First-principles data

According to r2SCAN+U+rVV10, Fe$_2$TlCsCl$_6$ (C2/c, #15) has an occupation n_5p per Cs atom of 6.0, a band center ε_5p − E$_{VBM}$ of occupied Cs states of -7.40 eV, an occupation n_6s per Tl atom of 1.9, a band center ε_6s − E$_{VBM}$ of occupied Tl states of -3.42 eV, an occupation n_6p per Tl atom of 0.8 and an occupation n_3d per Fe atom of 6.2.

At the r2SCAN+rVV10 level, AlK$_3$Te$_3$ (P2$_1$/c, #14) shows an occupation n_3p per K atom of 6.0, a band center ε_3p − E$_{VBM}$ of occupied K states of -13.73 eV, an occupation n_3p per Al atom of 1.9, an occupation n_5s per Te atom of 1.7, a band center ε_5s − E$_{VBM}$ of occupied Te states of -9.87 eV and an occupation n_5p per Te atom of 4.9.

According to r2SCAN meta-GGA, Ga$_2$Ru$_2$V$_3$ (R$\bar{3}$m, #166) has an occupation n_3d per V atom of 3.9, a mean energy of the filled vanadium 3d states measured from the Fermi level of -2.08 eV, an occupation n_4d per Ru atom of 7.4, a mean energy of the filled ruthenium 4d states measured from the Fermi level of -3.11 eV, an occupation n_4s per Ga atom of 1.1 and a mean energy of the filled gallium 4s states measured from the Fermi level of -7.77 eV.

According to r2SCAN meta-GGA, Rh$_2$SrSi$_2$ (I4/mmm, #139) has an occupation n_4d per Rh atom of 8.4, a mean energy of the filled rhodium 4d states measured from the Fermi level of -3.40 eV, an occupation n_3p per Si atom of 2.9 and a mean energy of the filled silicon 3p states measured from the Fermi level of -3.60 eV.

At the r2SCAN meta-GGA level, ZnPt$_4$Ba$_2$Sb$_3$ (P$\bar{4}$m2, #115) shows an occupation n_5s per Sb atom of 1.7, a mean energy of the filled antimony 5s states measured from the Fermi level of -9.97 eV, an occupation n_5p per Sb atom of 3.7 and a mean energy of the filled antimony 5p states measured from the Fermi level of -3.73 eV.

At the r2SCAN+rVV10 level, HfLa$_3$Tl$_3$Se$_8$ (R$\bar{3}$m, #166) shows an occupation n_5d per Hf atom of 2.5, an occupation n_4p per Se atom of 4.6 and a band center ε_4p − E$_{VBM}$ of occupied Se states of -2.23 eV.

According to r2SCAN+rVV10, ZnSb$_2$F$_{12}$ (P$\bar{1}$, #2) has an occupation n_2p per F atom of 5.6 and a band center ε_2p − E$_{VBM}$ of occupied F states of -1.66 eV.

According to r2SCAN meta-GGA, CaLaNi6Pd2B2 (P6/mmm) has an occupation n_5d per La atom of 2.4, a mean energy of the filled lanthanum 5d states measured from the Fermi level of -3.60 eV, an occupation n_4f per La atom of 0.3, a mean energy of the filled lanthanum 4f states measured from the Fermi level of -2.41 eV, an occupation n_3d per Ni atom of 8.8 and a mean energy of the filled nickel 3d states measured from the Fermi level of -2.10 eV.

At the r2SCAN meta-GGA level, MoTaKO$_6$ (P3, #143) shows an occupation n_3p per K atom of 6.0, a band center ε_3p − E$_{VBM}$ of occupied K states of -10.25 eV, an occupation n_5d per Ta atom of 2.3, a band center ε_5d − E$_{VBM}$ of occupied Ta states of -2.95 eV, an occupation n_4d per Mo atom of 3.3 and a band center ε_4d − E$_{VBM}$ of occupied Mo states of -3.90 eV.

At the r2SCAN meta-GGA level, Co$_{13}$La$_3$B$_2$ (P6/mmm, #191) shows an occupation n_2p per B atom of 2.7 and a mean energy of the filled boron 2p states measured from the Fermi level of -3.91 eV.

At the r2SCAN meta-GGA level, AuV$_8$Nb$_3$ (P3m1, #156) shows an occupation n_4d per Nb atom of 4.3, a mean energy of the filled niobium 4d states measured from the Fermi level of -1.78 eV, an occupation n_3d per V atom of 4.0, a mean energy of the filled vanadium 3d states measured from the Fermi level of -1.52 eV, an occupation n_5d per Au atom of 9.5 and a mean energy of the filled gold 5d states measured from the Fermi level of -5.38 eV.

At the r2SCAN meta-GGA level, Ga$_4$Pd$_7$Ca$_3$ (C2/m, #12) shows an occupation n_4d per Pd atom of 9.4, a mean energy of the filled palladium 4d states measured from the Fermi level of -3.19 eV, an occupation n_4s per Ga atom of 1.4, a mean energy of the filled gallium 4s states measured from the Fermi level of -6.62 eV, an occupation n_4p per Ga atom of 2.3 and a mean energy of the filled gallium 4p states measured from the Fermi level of -2.94 eV.